{"formula": "CsF2", "sg": "I4/mmm", "xc": "DFT-r2SCAN", "density of electronic states g(E) within roughly 0.4 eV on either side of the Fermi level [states/eV per atom]": 0.598}
{"formula": "ordered Sn0.6Ge0.4Se2", "sg": "P-3m1", "case": "Pb-on-Sn substitution (PbSn) (site 2 of 2), substituted fraction x = 1/9", "xc": "rVV10", "density of electronic states g(E) within roughly 0.4 eV on either side of the Fermi level [states/eV per atom]": 0.412}
{"formula": "Mg2Ag3Cd3", "sg": "P-6m2", "case": "Ga-on-Cd substitution (GaCd), substituted fraction x = 1/9", "xc": "DFT-r2SCAN", "density of electronic states g(E) within roughly 0.4 eV on either side of the Fermi level [states/eV per atom]": 0.266}
{"formula": "La7In", "sg": "Fm-3m", "case": "Ga-on-In substitution (GaIn), substituted fraction x = 1/4", "xc": "DFT-HSE06", "density of electronic states g(E) within roughly 0.4 eV on either side of the Fermi level [states/eV per atom]": 1.174}
{"formula": "V7Co", "sg": "Im-3m", "case": "Ti-on-vanadium substitution (Ti_V) (next to 8 V), substituted fraction x = 1/28", "xc": "r2SCAN+rVV10", "density of electronic states g(E) within roughly 0.4 eV on either side of the Fermi level [states/eV per atom]": 1.261}
{"formula": "CaY2ZrP4", "sg": "P2/m", "case": "neutral Zr-on-Ca antisite, 32-atom cell", "xc": "DFT-HSE06", "density of electronic states g(E) within roughly 0.4 eV on either side of the Fermi level [states/eV per atom]": 0.143}
{"formula": "Hf3Zr3MnSn2", "sg": "P31m", "case": "neutral Mn on the Zr site (MnZr), supercell size: 27 atoms", "xc": "HISS", "density of electronic states g(E) within roughly 0.4 eV on either side of the Fermi level [states/eV per atom]": 0.533, "spin polarization around the Fermi energy [%]": 8.64, "net spin magnetic moment per cell [μ_B]": 10.28, "maximum atom-resolved spin moment [μ_B]": 4.397}
{"formula": "La2InSi2", "sg": "P4/mbm", "case": "neutral La on the In site (LaIn), supercell size: 30 atoms", "xc": "AM05", "density of electronic states g(E) within roughly 0.4 eV on either side of the Fermi level [states/eV per atom]": 0.523}
{"formula": "TiTaSn4", "sg": "I4/mcm", "case": "neutral Sn self-interstitial (Sn_i), supercell size: 24 atoms", "xc": "r2SCAN+SOC", "density of electronic states g(E) within roughly 0.4 eV on either side of the Fermi level [states/eV per atom]": 0.484}
{"formula": "Pt4Pd4Bi", "sg": "I4/mmm", "xc": "DFT-r2SCAN", "density of electronic states g(E) within roughly 0.4 eV on either side of the Fermi level [states/eV per atom]": 0.945}
{"formula": "RhCu2", "sg": "P-3m1", "case": "Ag substituting for Rh, 1 in 9", "xc": "HSEsol", "density of electronic states g(E) within roughly 0.4 eV on either side of the Fermi level [states/eV per atom]": 0.390}
{"formula": "W2TiMoTe8", "sg": "P1", "case": "Al-on-Mo substitution (AlMo), substituted fraction x = 1/4", "xc": "r2SCAN+rVV10", "density of electronic states g(E) within roughly 0.4 eV on either side of the Fermi level [states/eV per atom]": 0.404}
{"formula": "SrMo8C9", "sg": "R3m", "case": "closely spaced impurity pair", "xc": "DFT-PBEsol", "density of electronic states g(E) within roughly 0.4 eV on either side of the Fermi level [states/eV per atom]": 0.403, "defect pairing energy (negative when pairing is favourable) [eV]": -3.355}
{"formula": "Ba2Pd4Sn3Bi", "sg": "P-4m2", "xc": "DFT-HSE06", "density of electronic states g(E) within roughly 0.4 eV on either side of the Fermi level [states/eV per atom]": 0.392}
{"formula": "LaYSbBi", "sg": "R3m", "case": "Se substituting for Sb, 1 in 7", "xc": "WC", "density of electronic states g(E) within roughly 0.4 eV on either side of the Fermi level [states/eV per atom]": 0.188}
{"formula": "ZrTi3N", "sg": "Pm-3m", "xc": "r2SCAN+D3(BJ)", "density of electronic states g(E) within roughly 0.4 eV on either side of the Fermi level [states/eV per atom]": 0.923}